DFT results

crystal; case; method; remark; result
anion-site Se-doped (8.33%) layered hexagonal ZnO, constrained flat; σ = 0, Zn48O44Se4 supercell; r2SCAN+rVV10; -; "volume per cation site 24.11 Å³; c/a ratio 1.352"
polar HfO2 (Pca2_1, No. 29) with 12.5% overall cation-site La occupancy built up by successively filling adjacent cation layers parallel to the bc plane and 3.12% of the O positions left empty to compensate; crossing pathway (O through the cation planes, via Pbcm), uniform ferroelectric switching in a Hf28La4O62 supercell at zero stress; r2SCAN+rVV10; includes an atom's hop to another site; "volume per cation site (at the transition state) 34.09 Å³; theoretical band gap (at the transition state) 3.87 eV"